Simulation summary

| crystal | symmetry | experiment | method | remark | formation energy [eV/atom] |
|---|---|---|---|---|---|
| Ag$_2$Sb$_2$SeS$_5$ | Cm | - | r²SCAN | - | -0.07 |
| Ti-Fe-Co-Ga compound TiFeCoGa | F$\bar{4}$3m | - | AM05 | - | -0.55 |
| ZnIn3PTe3Se | P1 | - | PET-MAD-S 1.6 (machine-learned potential) | - | -0.53 |
| tantalum vanadium zinc carbide TaV$_3$Zn$_2$C$_2$ | P3m1 | - | WC | doubtful: it includes the strain energy of another functional's geometry | -0.41 |
| cesium cadmium thallium chloride CsCdTlCl$_6$ | P312 | - | PET-MAD-S 1.6 (machine-learned potential) | - | -1.41 |
| Ti-Ir-Pt-Ni compound TiIrPtNi | Pmmm | - | PET-OMat-S (machine-learned potential) | - | -0.71 |
| AgIn3P2Se2 | P-4m2 | - | PET-OMAD-S (machine-learned potential) | - | -0.28 |
| HgCdSTe | R3m | - | PBEsol | - | -0.27 |
| lithium copper rhodium sulfide Li$_2$CuRh$_3$S$_6$ | R$\bar{3}$ | - | HSE06 | - | -0.85 |
| Hf-Cr-Ga compound HfCr$_5$Ga$_2$ | P$\bar{4}$m2 | - | HSE06 | doubtful: the reference from which the result counts may be unsound | 0.75 |
| Mg$_4$S$_2$SeTe | I$\bar{4}$2m | - | HSE06 | - | -1.35 |
| V-Cu-Ir compound V$_2$Cu$_3$Ir$_3$ | P$\bar{6}$m2 | - | PET-MAD-S 1.6 (machine-learned potential) | - | -0.24 |
| calcium gold arsenide Ca$_2$AuAs | R3m | - | LDA | - | -0.86 |
| cesium rubidium lithium sulfide CsRbLi$_2$S$_2$ | P4mm | - | PBEsol | - | -1.24 |
| Heusler ZrNi$_2$In | - | - | TM | - | -0.46 |
| Ba2ZnO2Cl2 | C2/m | - | r2SCAN+D3(BJ)-ATM | - | -2.59 |
| ZnCd5S2Te4 | P3m1 | - | SOGGA | - | -0.38 |
| hafnium tantalum silicide HfTaSi | P4/nmm | - | LDA | - | -0.69 |
| HfZr3Br8 | R3m | - | rVV10 | - | -1.51 |
| InS | F-43m | InS (Pnnm): formation enthalpy = -138.1 kJ/mol (298.15 K) | RPA@r2SCAN | - | -0.31 |
| Hg3STe2 | Imm2 | - | PBEsol | - | -0.15 |
| vanadium molybdenum nitride VMoN | P31m | - | vdW-DF-C09 | doubtful: it includes the strain energy of another functional's geometry | -0.97 |
| zirconium nickel germanide ZrNiGe | P$\bar{6}$2m | - | LAK | doubtful: it includes the strain energy of another functional's geometry | -0.67 |
| lithium chromium bromide LiCrBr$_4$ | I$\bar{4}$ | - | PBEsol | - | -0.94 |